surface-hydroxylated m-HfO2(-111) (2.3 OH_t and 2.3 OH_br per nm²), surface Hf atom (bonded to 7 O; 1.9 Å below the adsorbate-free surface's top heavy atom) beside reacted ClF3 (split into ClF2 (on Hf) and F (on Hf)), surface coverage 0.76 nm⁻² by PBEsol ΔSCF on r²SCAN+rVV10 geometries (remark: its lab check passed, but had no case like this; other products may be lower; less sure for a transition metal in a compound) -> Hf 4f7/2 relative binding energy (substrate line set to zero) 0.15 eV